r²SCAN predicts that Sc3C2F (#71) has a wavelength of the dip in reflectivity of 400 nm and a dip reflectivity R_dip of 28 %. r²SCAN predicts that BaSr2Al9 (R-3m) has a wavelength of the dip in reflectivity of 410 nm and a dip reflectivity R_dip of 62 %.